Computed values

Compound & Case & Functional & Remark & Interaction energy (2.2 Å apart) [eV] & Interaction energy (2.4 Å apart) [eV] & Interaction energy (2.6 Å apart) [eV] & Interaction energy (2.8 Å apart) [eV] \\
\hline
isolated neutral Ge–Cs diatomic system & lowest state found, E(AB) − E(A) − E(B) & scalar-relativistic Hartree-Fock & not checked against measurements & 3.635 & 1.912 & 0.458 & -0.412 \\